{"formula": "orthorhombic Sr2RhIrIn4", "sg": "Amm2", "xc": "r2SCAN meta-GGA", "ratio of absorption cross-section to particle volume for a small sphere suspended in water at wavelengths of 400 to 700 nm [μm²/μm³]": 22, "ratio of absorption cross-section to particle volume for a small sphere suspended in water at wavelengths of 700 to 1350 nm [μm²/μm³]": 6.2}